At the DFT-PBE level, Ba2O6PbZr [Fm-3m, No. 225] (biaxial ε_∥ = -2%, (001) plane) (remark: doubtful) shows a harmonic average of the effective mass of holes over crystal directions of 1.270 m0.

At the DFT-PBE level, Cl2OSr2 [Cmmm, No. 65] (P = 6 GPa) (remark: doubtful) shows a harmonic average of the effective mass of holes over crystal directions of 1.929 m0.

At the DFT-HSE06 level, HgGaSSe [P-6m2] (on the lattice of InGaSSe) shows a calculated smallest direct gap of 1.057 eV.

According to DFT-PBE, HfMn6Sn6 [P6/mmm] (+1.5% biaxial strain in the (0001) plane, other dimensions held) has a magnetic moment per atom of 1.03 μB/atom.